Computed values

We ran HSE06 hybrid DFT on Si substituting for Ge in Y2GeMoO8 [I-4] (1 in 4) (remark: doubtful: it includes the strain energy of another functional's geometry) and found that its substitution energy E_sub is -3.11 eV.
We ran HSE06 hybrid DFT on a Nb substitutional on vanadium in Ti-V-Mo compound Ti2VMo5 [I4/mmm, #139] (1 in 4) and found that its density of electronic states g(E) within roughly 0.4 eV on either side of the Fermi level is 0.855 states/eV per atom.
We ran r2SCAN meta-GGA on an O substitutional on C (site 3 of 3) in Ti3V3C5N [P4/mmm, #123] (1 in 20) (remark: doubtful: the cells may be in different spin or electronic states, so their differences needn't come from the stated change) and found that its density of electronic states g(E) within roughly 0.4 eV on either side of the Fermi level is 0.410 states/eV per atom, its spin polarization near the Fermi level is 11.96 %, its total spin magnetic moment of the cell is 2.919 μB and its largest atomic spin magnetic moment is 1.244 μB.
We ran DFT (PBEsol) on lanthanum nickel copper germanide (La2NiCuGe2) [P-6m2, #187] and found that its mean atomic volume is 21.0 Å³/atom.
We ran r2SCAN meta-GGA on Si substituting for In in InB4P5 [Imm2] (1 in 5) and found that its density of electronic states g(E) within roughly 0.4 eV on either side of the Fermi level is 0.095 states/eV per atom.
We ran HSE06 hybrid DFT on a neutral Zn vacancy in Hf4AuZnC2 [P-6m2] (32-atom cell) and found that its density of electronic states g(E) within roughly 0.4 eV on either side of the Fermi level is 0.467 states/eV per atom.
When a (110) slab of Ti-Ni-Zn compound Ti4NiZn [P4/mmm, #123] (8.4 Å film) is calculated with r2SCAN+rVV10 (remark: doubtful: it includes the strain energy of another functional's geometry), the surface formation energy is 2.16 J m⁻².
When a (11-20) slab of thallium chromium fluoride (Tl2CrF6) [P-3m1, #164] (8.7 Å film) is calculated with HISS, the magnetic moment per atom is 0.22 μB per atom.